Computed values

crystal & space group & experimental value & theory & remark & ΔEf [eV per atom] \\
\hline
As2SeTe2 & C2/m & - & PET-OMAD-S+D3(BJ) (machine-learned potential) & - & 0.0 \\
HfTa2MoC4 & R3m & - & rVV10 & doubtful: it includes the strain energy of another functional's geometry & -0.5 \\
K6NbPSe8 & R3 & - & DFT (r2SCAN) & - & -1.2 \\
InGa4AlSb6 & Cm & - & DFT-LDA & - & -0.1 \\
Ni4Ti4Ge7 & I4/mmm & - & DFT (PBE) & - & -0.5 \\
NaIO2Cl2 & Cmcm & - & DFT (PBEsol) & - & -0.8 \\
Dy2MnZn2Ge6 & Cmcm & - & DFT (PBE) & - & -0.4 \\
W2PtS6 & P3m1 & - & PBE+D3(BJ) & - & -0.5 \\
rock-salt silver iodide & - & AgI (phase not stated): formation enthalpy -61.84 kJ/mol (298 K) & PBE+D3(BJ)+SOC & - & -0.4 \\
ordered VNiGe0.25Si0.75 & Pm & - & DFT (r2SCAN) & doubtful: it includes the strain energy of another functional's geometry & -0.5 \\
AgCu2 & P-3m1 & - & PET-OMAD-S (machine-learned potential) & - & 0.1 \\
CsLiCaF4 & P4/mmm & - & rVV10 & - & -3.2 \\
ordered Sc0.5In0.5N & P3m1 & - & rSCAN & doubtful: it includes the strain energy of another functional's geometry & -1.0 \\
ordered PtGe0.5Si0.5 & Pmc21 & - & PET-OMat-S (machine-learned potential) & - & -0.5 \\
rock-salt silicon carbide & - & SiC (β, cubic, F-43m): formation enthalpy -65.3 kJ/mol (298 K) & TPSS & doubtful: it includes the strain energy of another functional's geometry & 0.3 \\
NaNbS3 & R3c & - & DFT (PBEsol) & - & -0.9 \\